{"formula": "Al2SbAs", "sg": "P-4m2", "case": "interstitial O atom (O_i), ordered compound, μ_i set to the pure elements", "xc": "HSE06", "remark": "not converged with the cell's size; a lower state may be missing; not checked against measurements", "formation energy E_f of the defect with charge 0 for a Fermi level at the top of the valence band [eV]": -1.81}
{"formula": "InAl3As4", "sg": "P-43m", "case": "Mg on Al's site, an ordered alloy, in the growth that favours it most, with chemical potentials relative to the elements of -1.28 eV for Mg and -1.19 eV for Al", "xc": "r2SCAN with HSE06 band edges", "remark": "not checked against measurements", "formation energy E_f of the defect with charge 0 for a Fermi level at the top of the valence band [eV]": 1.15, "formation energy E_f of the defect with charge -1 for a Fermi level at the top of the valence band [eV]": 1.27, "energy of defect formation with the Fermi level at the gap centre [eV]": 0.19}
{"formula": "BiSbTe3", "sg": "P2/m", "case": "Ga on Sb's site, an ordered alloy, with the pure elements as reservoirs", "xc": "HSE06", "remark": "an unsure finite-size correction; a lower state may be missing; not checked against measurements", "formation energy E_f of the defect with charge -2 for a Fermi level at the top of the valence band [eV]": 0.71}
{"formula": "ZrSiO4", "sg": "I41/amd", "case": "Ba on Zr's site, in the growth that favours it most, with chemical potentials relative to the elements of -5.82 eV for Ba and -9.04 eV for Zr", "xc": "r2SCAN with HSE06 band edges + a polaron self-interaction correction", "remark": "not checked against measurements", "formation energy E_f of the defect with charge -1 for a Fermi level at the top of the valence band [eV]": 8.39}
{"formula": "alpha-TeO2", "sg": "P41212", "case": "Au on Te's site, with the pure elements as reservoirs", "xc": "HSE06", "remark": "an unsure finite-size correction; not checked against measurements", "formation energy E_f of the defect with charge -5 for a Fermi level at the top of the valence band [eV]": 17.55}
{"formula": "hafnium zirconate", "sg": "P21", "case": "interstitial Pt atom (Pt_i), ordered alloy, under the most favorable growth conditions for the defect, Δμ_Pt = 0 eV relative to the elemental phase", "xc": "r2SCAN with HSE06 band edges", "remark": "a lower state may be missing; an unsure finite-size correction; not checked against measurements", "formation energy E_f of the defect with charge +4 for a Fermi level at the top of the valence band [eV]": -2.66}
{"formula": "trigonal LN", "case": "interstitial Pd atom (Pd_i), best-case growth conditions for incorporation, μ_Pd = 0 eV with the elemental standard state as zero", "xc": "r2SCAN with HSE06 band edges", "remark": "a lower state may be missing; not checked against measurements", "formation energy E_f of the defect with charge +1 for a Fermi level at the top of the valence band [eV]": 0.33}
{"formula": "InAl3P4", "sg": "P-43m", "case": "Al-site Pd (PdAl), chemically ordered alloy, growth conditions giving the lowest formation energy, Δμ(Pd) = -0.79 eV, Δμ(Al) = -1.14 eV with respect to elemental Pd and Al", "xc": "r2SCAN with HSE06 band edges", "remark": "not checked against measurements", "formation energy E_f of the defect with charge +2 for a Fermi level at the top of the valence band [eV]": 1.71, "formation energy E_f of the defect with charge +1 for a Fermi level at the top of the valence band [eV]": 1.73, "formation energy E_f of the defect with charge 0 for a Fermi level at the top of the valence band [eV]": 2.38, "formation energy E_f of the defect with charge -1 for a Fermi level at the top of the valence band [eV]": 3.52, "formation energy E_f of the defect with charge -2 for a Fermi level at the top of the valence band [eV]": 5.45, "energy of defect formation with the Fermi level at the gap centre [eV]": 2.32}